First-principles data

formula; space group; case; theory; remark; result
ordered Hf₀.₅Zr₀.₅O₂; #7; Fe_Hf, total magnetic moment 4 μB for q = +2 and 5 μB for q = +1, metastable configuration at q = +1; HISS; "the same atoms are lower as another defect; a lower electronic state was found; the host also self-traps holes; such values missed their lab check"; vertical photoionization energy (hole release from charge +2) 2.13 eV
monoclinic HfO2; P21/c; Al on Hf's site next to Al on Hf's site, net spin 1 μB at charge +1 and 0 μB at charge 0; DFT-HSE06; "the same atoms are lower as another defect; the host also self-traps holes; such energies were too low in their lab check"; vertical photoionization energy (hole release from charge +1) 2.40 eV
β-Ga₂O₃; -; Na_Ga, Ga site surrounded by 6 O atoms averaging 2.00 Å away, m_tot(q = +1) = 1 μB, m_tot(q = 0) = 0 μB; DFT-HSE06; "the host also self-traps holes; such energies were too low in their lab check"; vertical photoionization energy (hole release from charge +1) 2.24 eV